DFT (LDA) run on tetragonal In2 Pb1 Rb2 Sn1 (P4mm) finished: min. optical phonon freq. at Γ (imag. as negative) = 30.20 cm⁻¹
DFT-r2SCAN run on InYTe2 (R3m), on the lattice of InBiTe2 finished: min. optical phonon freq. at Γ (imag. as negative) = 41.25 cm⁻¹
DFT-HSE06 run on rhombohedral Al2 Ga2 N5 Sc1 (R3m) finished: min. optical phonon freq. at Γ (imag. as negative) = 80.31 cm⁻¹
DFT-PBEsol run on tetragonal La1 O4 Ta1 (I41/a), +3.6% (001) biaxial strain finished: min. optical phonon freq. at Γ (imag. as negative) = 78.59 cm⁻¹
PET-OMAD-S (machine-learned potential) run on triclinic Ag1 Br1 Cl3 Ga1 (P1) finished: min. optical phonon freq. at Γ (imag. as negative) = 30.98 cm⁻¹
DFT-HSE06 run on tetragonal Ca1 O4 W1 (I41/a), at a pressure of 12 GPa finished: min. optical phonon freq. at Γ (imag. as negative) = 77.18 cm⁻¹
DFT-PBEsol run on trigonal Bi1 O6 Sb1 Sr1 (P312) finished: min. optical phonon freq. at Γ (imag. as negative) = 104.8 cm⁻¹, orientationally averaged electronic relative permittivity εr,∞ = 4.029, polarization-averaged long-wavelength refractive index = 2.007, extraordinary minus ordinary refractive index = -0.293
rVV10 run on 2H-WS2 (P63/mmc) finished: min. optical phonon freq. at Γ (imag. as negative) = 23.97 cm⁻¹
DFT-PBEsol run on AgAuAl2O4 (P-6m2), +2% uniaxial strain along [0001] finished: min. optical phonon freq. at Γ (imag. as negative) = 59.51 cm⁻¹, average lattice thermal conductivity at 300 K = 32.50 W/(m K), lattice thermal conductivity perpendicular to the c axis at 300 K = 37.54 W/(m K), κL,c(300 K) = 22.41 W/(m K), mean phonon thermal conductivity κph at 300 K, excluding phonon-isotope scattering = 32.71 W/(m K)
DFT-r2SCAN run on rhombohedral Al3 As1 In1 N3 (R3m), +0.75% (0001) biaxial strain finished: min. optical phonon freq. at Γ (imag. as negative) = 82.02 cm⁻¹
MACE-MPA-0 (machine-learned potential) run on cubic Ba2 O6 Sn1 Ta1 (Fm-3m) finished: min. optical phonon freq. at Γ (imag. as negative) = -72.19 cm⁻¹
r²SCAN+rVV10 run on hexagonal Ba1 O1 (P63mc), lattice fixed to that of PbO finished: min. optical phonon freq. at Γ (imag. as negative) = 31.76 cm⁻¹
DFT-r2SCAN run on cubic Cr1 Ga1 Ru2 (Fm-3m), lattice fixed to that of CrMn2Ga (remark: doubtful) finished: min. optical phonon freq. at Γ (imag. as negative) = 165.9 cm⁻¹
DFT-HSE06 run on rhombohedral Ba3 O8 Sb2 (R-3m), +2.4% (0001) biaxial strain finished: min. optical phonon freq. at Γ (imag. as negative) = -53.83 cm⁻¹
DFT-r2SCAN run on NaLi2Ta3O6 (Cm) finished: min. optical phonon freq. at Γ (imag. as negative) = 166.6 cm⁻¹
DFT-HSE06 run on TaTi2SiC4 (P3m1), at 4.5 GPa finished: min. optical phonon freq. at Γ (imag. as negative) = 93.57 cm⁻¹